{"formula": "amorphous In-Ga-Zn-O (In:Ga:Zn = 1:1:2)", "case": "In atom (neighbours O at 2.14, 2.16, 2.19, 2.24 and 2.46 Å; H at 1.87 Å; nearest metal Zn at 2.97 Å; 1.87 Å from the defect) at an O vacancy holding one H (charge 0; as H on metal; the missing O was bonded to 3 In and 1 Zn; nearest metals Zn at 1.9 Å, In at 2.0 Å, In at 2.3 Å, In at 2.6 Å and Zn at 3.7 Å)", "xc": "LAK on r2SCAN geometries", "remark": "a learned potential made the glass; it may ionize in a larger cell; this form is never the stable one in HSE06", "s-like net spin within the atom's PAW radius [electrons]": 0.038, "atomic p spin population (PAW sphere) [electrons]": 0.031, "d component of the site-projected spin magnetisation (PAW sphere) [electrons]": 0.004}
{"formula": "cleavage of SiH₂(SiH₃)-H at the Si-H bond by HF₂⁻ in the presence of NH₄⁺ in aqueous solution, as a model of silicon", "case": "1 M pre-complexed etchant, +3 explicit H2O, associative route", "xc": "LC-ωPBE-D3(BJ)/SMD//B3LYP-D4", "remark": "this method missed its lab check", "Gibbs free energy of activation ΔG‡ at 25 °C for the greatest climb from the reactants or any previously reached minimum [kJ mol⁻¹]": 79.1, "log10 of the per-bond transition state theory rate in s⁻¹ at 25 °C with 1 M preformed etchant complex": -1.1}